Simulation summary

transition-state theory on optB88-vdW//r2SCAN+rVV10 (no better than guessing on published processes) predicts that the initial uptake of RuO4 with no inhibitor on bare Ru(0001) versus hydroxylated wurtzite ZnO(0001), with 5.6 bridging OH per nm² (precursor pressure at the surface 10 Pa) (remark: r2SCAN+rVV10 missed its lab check on sticking probabilities; first steps on ideal surfaces, not a film's selectivity; the limits are for a further step that takes 1 s or no time; this approach missed its lab check on selectivity; uptake on Ru(0001) may be too high; uptake on ZnO is rough) has a lower limit of log_10[R_uptake(Ru(0001))/R_uptake(ZnO)] at 150 °C of 0.0, a lower limit of log_10[R_uptake(Ru(0001))/R_uptake(ZnO)] at 250 °C of 0.0, a lower limit of log_10[R_uptake(Ru(0001))/R_uptake(ZnO)] at 350 °C of 0.0, an upper limit of log10(R_Ru(0001)/R_ZnO) for uptake at 150 °C of 6.4, an upper limit of log10(R_Ru(0001)/R_ZnO) for uptake at 250 °C of 8.4 and an upper limit of log10(R_Ru(0001)/R_ZnO) for uptake at 350 °C of 9.7.